amorphous SiO2 with 4.1 OH per nm², band of the O-H stretch of OH bonded to Si (2 modes per cell) at the reacting site after the step O-H* + O-HfBr3* → (O)2HfBr2* + HBr (earlier: HfBr4 binds at O-H and loses Br as HBr), 1.5 nm² cell by PBEsol (remark: one small patch, and a learned potential made the glass; the product may have lower forms) -> mean length of the bonds involved in the stretch 0.971 Å